GGA-PBEsol run on Si4CGe3 (Cm) finished: K_0 = 95 GPa